Simulation summary

formula	space group	case	method	remark	maximum zone-center phonon frequency (no LO-TO splitting) [cm^-1]
ordered Hg0.5Zn0.5Te	R3m, rhombohedral	-	DFT-PBEsol	without LO-TO splitting	173
RuNbO4	Cmmm	-	MACE-MPA-0 (machine-learned potential)	without LO-TO splitting	608
CdCsI2Br	Pmmm, orthorhombic	+2.4% uniaxial strain along [010], other dimensions held	PET-MAD-S 1.6 (machine-learned potential)	without LO-TO splitting	122
ordered GaTe0.5Se0.5	P-6m2, hexagonal	-1.2% biaxial strain in the (0001) plane	DFT (LDA)	without LO-TO splitting	303
Co2NbTi	Pmm2, orthorhombic	-	SevenNet-0 (machine-learned potential)	without LO-TO splitting	202
ScYN2	P4/mmm, tetragonal	-4.5% uniaxial strain along [100]	DFT-PBEsol	without LO-TO splitting	519
CdKSb	P4/nmm, tetragonal	-	PET-MAD-S 1.6 (machine-learned potential)	without LO-TO splitting	143
AlCuPt	F-43m, cubic	-	EAM (force field)	without LO-TO splitting	278